First-principles data

With PET-OMAD-S+D3(BJ) (machine-learned potential), we obtain for Cs2RbMg3H9 (R-3m) an arithmetic mean of the Voigt and Reuss shear moduli of 21.22 GPa, an aggregate Young's modulus Y (VRH) of 50.75 GPa, a C11 of 54.86 GPa, a C12 of 18.02 GPa, a C13 of 6.61 GPa and a C33 of 78.88 GPa.
With PET-OMat-S (machine-learned potential), we obtain for the Ta-Rh-Zn compound TaRh₂Zn (#139) an arithmetic mean of the Voigt and Reuss shear moduli of 79.96 GPa, an aggregate Young's modulus Y (VRH) of 213.1 GPa, a C11 of 278.6 GPa, a C12 of 161.4 GPa, a C13 of 186.8 GPa and a C33 of 284.5 GPa.
Calculations on Sr₂TaNO₃ (#63) with MACE-MPA-0 (machine-learned potential) yield an arithmetic mean of the Voigt and Reuss shear moduli of 63.06 GPa, an aggregate Young's modulus Y (VRH) of 161.1 GPa, a ν_VRH of 0.277, a polycrystalline longitudinal sound velocity of 5.582 km/s, a shear sound speed (polycrystalline) of 3.099 km/s and a θD from elastic constants of 415.7 K.
Calculations on strontium copper nitride (Sr₄Cu₂N) (#139) with PET-OMat-S (machine-learned potential) yield an arithmetic mean of the Voigt and Reuss shear moduli of 15.52 GPa, an aggregate Young's modulus Y (VRH) of 39.88 GPa, a C11 of 60.72 GPa, a C12 of 13.18 GPa, a C13 of 20.98 GPa and a C33 of 46.70 GPa.
Calculations on the Ni-Cu-Ga compound Ni₂CuGa₄ (#139) with SevenNet-l3i5 (machine-learned potential) yield an arithmetic mean of the Voigt and Reuss shear moduli of 23.87 GPa, an aggregate Young's modulus Y (VRH) of 67.08 GPa, a C11 of 127.0 GPa, a C12 of 113.4 GPa, a C13 of 107.2 GPa and a C33 of 157.4 GPa.
With SevenNet-l3i5 (machine-learned potential), we obtain for TaHfW3 (I4mm) an arithmetic mean of the Voigt and Reuss shear moduli of 51.83 GPa, an aggregate Young's modulus Y (VRH) of 144.3 GPa, a C11 of 308.3 GPa, a C12 of 204.9 GPa, a C13 of 197.5 GPa and a C33 of 228.2 GPa.
Calculations on indium gallium arsenide (In₄GaAs₅) (#44) with DFT-PBEsol yield an arithmetic mean of the Voigt and Reuss shear moduli of 28.89 GPa, an aggregate Young's modulus Y (VRH) of 74.26 GPa, a ν_VRH of 0.285, an empirical Vickers hardness estimate of 4.362 GPa, a polycrystalline longitudinal sound velocity of 4.161 km/s and a shear sound speed (polycrystalline) of 2.280 km/s.
With DFT-PBEsol, we obtain for potassium rubidium niobium oxide (KRb₂Nb₃O₉) (#156) an arithmetic mean of the Voigt and Reuss shear moduli of 38.81 GPa, an aggregate Young's modulus Y (VRH) of 104.6 GPa, a maximum phonon frequency at Γ (simulation cell) of 849.2 cm-1, a mixing energy relative to KNbO₃ and RbNbO₃ in the R3m structure of 1.676 meV atom⁻¹, a ν_VRH of 0.348 and a polycrystalline longitudinal sound velocity of 5.596 km/s.